Simulation summary

LDA gives KNiO6I in P312 (+1.2% axial strain in the [0001] direction) an E_strain of 0.255 meV atom⁻¹ and an axial stress under uniaxial loading (tensile positive) of 0.647 GPa.
PBEsol predicts that Cd2SnO4 in Fddd has a formation energy of -1.22 eV per atom.
r2SCAN gives Ti2W5 in C2/m (+1.6% axial strain in the [010] direction) an electronic DOS in a window of about ±0.2 eV centered on the Fermi energy of 0.777 states/eV per atom, an E_strain of 3.657 meV atom⁻¹ and an axial stress under uniaxial loading (tensile positive) of 4.808 GPa.
r2SCAN gives Ti2MnRh2CuGa2 in P-4m2 a second-order elastic constant C33 of 269.2 GPa, a second-order elastic constant C44 of 110.8 GPa, a Poisson's ratio (Voigt–Reuss–Hill average) of 0.303, a polycrystalline longitudinal sound velocity of 6.035 km s⁻¹, a speed of sound (shear waves, polycrystal) of 3.205 km s⁻¹ and a θ_D from elastic constants of 448.4 K.